| compound | symmetry | system | theory | remark | result | observed |
|---|---|---|---|---|---|---|
| SrCaCr2O8 | I-4m2 | holes | HSE06 + SOC | The holes are so heavy that they may hop rather than move in bands, which the calculation assumes | highest power factor normalised by the relaxation time at 300 K 17 ×10¹⁰ W/(m K² s); highest power factor normalised by the relaxation time at 600 K 36 ×10¹⁰ W/(m K² s); highest power factor normalised by the relaxation time at 900 K 41 ×10¹⁰ W/(m K² s) | - |
| filled skutterudite CeFe4P12 | Im-3, #204 | - | r2SCAN meta-GGA | - | specific isochoric heat capacity cv at T = 298 K 0.473 J/g·K | - |
| Na2C2O4 | P21/c | electrons | HSE06 + SOC | - | highest power factor normalised by the relaxation time at 300 K 6.5 ×10¹⁰ W/(m K² s); highest power factor normalised by the relaxation time at 600 K 12 ×10¹⁰ W/(m K² s); highest power factor normalised by the relaxation time at 900 K 14 ×10¹⁰ W/(m K² s) | - |
| SrZn(SeO4)2 | R-3 | at 300 K | r2SCAN meta-GGA | - | median mean free path Λ of thermal energy carriers 4.2 nm; median phonon group velocity (heat-carrying modes) 2.0 km s⁻¹; median phonon lifetime (heat-carrying modes) 1.7 ps | - |
| vanadium dioxide(M1) | - | - | r2SCAN+U | - | highest phonon frequency ω_max 826 1/cm; average phonon frequency ⟨ω⟩ 383 1/cm; Debye temperature from the mean lattice vibrational frequency 735 K; max. phononic bandgap width 13 1/cm; E_ZPE 71.3 meV/atom; specific isochoric heat capacity cv at T = 298 K 0.672 J/g·K | Debye temperature = 750 K (semiconducting (low-temperature), 150 to 300 K, calorimetric, heat capacity) |
| ScUS3 | Cmcm, #63 | - | r2SCAN meta-GGA | - | √⟨u_a²⟩ of Sc at 298 K 0.083 Å; b-axis RMS displacement of Sc at 298 K 0.081 Å; rms thermal displacement of Sc atoms parallel to c at 298 K 0.077 Å; √⟨u_a²⟩ of U at 298 K 0.068 Å; b-axis RMS displacement of U at 298 K 0.082 Å; rms thermal displacement of U atoms parallel to c at 298 K 0.095 Å | - |
| Ag2CdZn3Ga2S8 | P1, #1 | free holes | HSE06 + SOC | - | highest power factor normalised by the relaxation time at 300 K 9.1 ×10¹⁰ W/(m K² s); highest power factor normalised by the relaxation time at 600 K 23 ×10¹⁰ W/(m K² s); highest power factor normalised by the relaxation time at 900 K 32 ×10¹⁰ W/(m K² s) | - |
| Sr2BiNiO6 | I4/m, #87 | - | r2SCAN+U | may be too low, without LO-TO splitting | highest phonon frequency ω_max 639 1/cm | - |